Calculations on the reaction acac* + H2O2* → Hacac* + OOH* on Cu(111) (Hacac: acetylacetone (enol), acac: acetylacetonate) with harmonic transition-state theory on r2SCAN+rVV10//rev-vdW-DF2 (remark: the same calculation in rev-vdW-DF2 missed its lab check on barriers; a lower minimum lies just before the saddle) yield a log10 of the forward rate constant in s⁻¹ (200 °C, per site at unit coverages) of 12.4, a log10 of the forward rate constant in s⁻¹ (300 °C, per site at unit coverages) of 12.1 and a log10 of the forward rate constant in s⁻¹ (400 °C, per site at unit coverages) of 11.8.

With HSE06 ΔSCF on r2SCAN geometries, we obtain for an O atom (neighbours Zn at 1.94 Å (which has 4 O), Zn at 1.98 Å (4 O), Zn at 2.02 Å (4 O), In at 2.13 Å (4 O); 2.59 Å from the defect) at an O vacancy holding two H (charge 0; as two H on metals; the missing O was bonded to 1 In and 3 Zn; nearest metals Zn at 1.8 Å, In at 1.8 Å, Zn at 2.2 Å, Zn at 2.7 Å and In at 3.2 Å) in indium zinc oxide (amorphous, 1 In per 2 Zn) (remark: not checked against measurements; a learned potential made the glass) a core-level O 1s binding-energy shift (relative to its element's mean in the defect-free film) of 0.01 eV.

Calculations on dissociation of adsorbed Ni(CH2CHCH2) into adsorbed Ni(CH2CCH2) and adsorbed H on Ni-terminated δ-Ni2Si(100), axes ordered b < a < c, at a SiCl precoverage of 8.6 nm⁻² (periodic surface cell of 1.05 square nanometres) with harmonic transition-state theory on rev-vdW-DF2 (remark: this method missed its lab check on clean surfaces' barriers; the layer rearranges into a lower form than its reference; the layer has a lower arrangement that the search missed; counts from the reactant's rearranged layer; the top may be too high, as its layer is in a higher form than the reactant's; a lower path may have been missed; no saddle, and the path may rise further) yield a log10 of the forward rate constant in s⁻¹ (200 °C) of -17.5, a log10 of the forward rate constant in s⁻¹ (300 °C) of -12.3 and a log10 of the forward rate constant in s⁻¹ (400 °C) of -8.7.

Calculations on an O atom (bonded to 3 In and 1 Ga; 2.69 Å from the defect) at an O vacancy holding two H (charge +2; as one H on metal and a hydroxyl; the missing O was bonded to 2 In and 1 Ga; nearest metals Ga at 1.8 Å, In at 2.3 Å, In at 2.9 Å, In at 3.7 Å and Ga at 3.7 Å) in indium gallium oxide (amorphous, 1 In per 1 Ga) with DFT (r2SCAN) (remark: such values missed their lab check; a learned potential made the glass) yield a quadrupole coupling C_Q of ¹⁷O of 2.67 MHz and a field-gradient asymmetry η of 0.29.